Simulation summary

Ni3Pt2Ga8 in Cmmm by r2SCAN -> number of 3d electrons per nickel atom in filled states 8.9, Ni 3d-band center vs. EF (occupied states) -2.32 eV, number of 5d electrons per platinum atom in filled states 9.0, Pt 5d-band center vs. EF (occupied states) -4.16 eV, number of 4s electrons per gallium atom in filled states 1.1, Ga 4s-band center vs. EF (occupied states) -7.25 eV
(C6H8N4)I2 in C2/m by r²SCAN+rVV10 -> number of 5p electrons per iodine atom in filled states 5.7, normalized first moment of the occupied I 5p projected density of states about the VBM -0.43 eV